We ran DFT (r2SCAN) on In(Tl) in Tl (P6_3/mmc) (1/36 substitution) (remark: doubtful: it includes the strain energy of another functional's geometry) and found that its substitution energy is 0.08 eV.

When Se(S) in wurtzite ZnS (1/18 substitution) is calculated with PBEsol+D3(BJ) (remark: doubtful: it includes the strain energy of another functional's geometry), the substitution energy is 0.73 eV.

We ran PET-OMat-S (machine-learned potential) on Al(Ge) (site 2 of 2) in HfZrGe2O8 (I-4) (1/4 substitution) and found that its substitution energy is -1.44 eV.

When Hf(Ta) in TaMo4 (I4/m) (1/5 substitution) is calculated with MACE-MPA-0 (machine-learned potential), the substitution energy is 0.15 eV.

We ran DFT-PBE on S(Te) in wurtzite MgTe (1/18 substitution) (remark: doubtful: it includes the strain energy of another functional's geometry) and found that its substitution energy is -0.90 eV.

We ran PET-OMat-S (machine-learned potential) on Ni substituting for Ag in Ag (Fm-3m) (1 in 27) and found that its substitution energy is 0.73 eV.

When C substituting for N (next to 1 Hf, 3 Nb and 2 Ta) in HfTaNb4N6 (Pm) (1 in 12) is calculated with DFT-PBE (remark: doubtful: it includes the strain energy of another functional's geometry), the substitution energy is 1.02 eV.

When Ni(Cu) (next to 4 Al and 4 Cu) in D03 Cu3Al (1/24 substitution) is calculated with DFT-PBE (remark: doubtful: it includes the strain energy of another functional's geometry), the substitution energy is -0.56 eV.

When Ni(Si) (site 1 of 2) in BaSrSi4 (P-3m1) (1/16 substitution) is calculated with MACE-MPA-0 (machine-learned potential), the substitution energy is -0.75 eV.

We ran WC on Al(Ge) (site 1 of 2) in Ge3Si3N8 (C2) (1/6 substitution) (remark: doubtful: it includes the strain energy of another functional's geometry) and found that its substitution energy is -1.22 eV.

We ran r²SCAN+D3(BJ)-ATM on Cd(Al) in In2Ga2AlSb5 (R3m) (1/4 substitution) (remark: doubtful: it includes the strain energy of another functional's geometry) and found that its substitution energy is 0.66 eV.

We ran DFT (r2SCAN) on Ge(Al) (site 2 of 2) in GaAl3As4 (P-3m1) (1/12 substitution) (remark: doubtful: it includes the strain energy of another functional's geometry) and found that its substitution energy is 1.28 eV.

We ran r²SCAN+rVV10 on Ga(Sn) in SnGe6Si (P3m1) (1/4 substitution) (remark: doubtful: it includes the strain energy of another functional's geometry) and found that its substitution energy is -0.41 eV.

When Cr(Cu) in CdCuF4 (I4/mcm) (1/4 substitution) is calculated with r²SCAN+rVV10 (remark: doubtful: it includes the strain energy of another functional's geometry), the substitution energy is -2.63 eV.

We ran DFT-PBEsol on Bi(Si) (next to 2 Ge and 2 Si) in Si3Ge (P-4m2) (1/24 substitution) and found that its substitution energy is 1.33 eV.

We ran DFT-PBEsol on Sr(Th) in ThSc3As4 (Pm-3m) (1/4 substitution) and found that its substitution energy is 0.92 eV.